Simulation summary

Q: What does PBEsol give for Th₂MoC₂ (I4/mmm)?
A: The rise of pressure for each kelvin at fixed volume and 300 K by PBEsol is 1.71 MPa/K and the absolute value of the change of pressure for each kelvin at fixed volume and 300 K by PBEsol is 1.71 MPa/K.

Task: estimate the PBEsol result for rock-salt YAs (Fm-3m).
Answer: rise of pressure for each kelvin at fixed volume and 300 K by PBEsol 2.38 MPa/K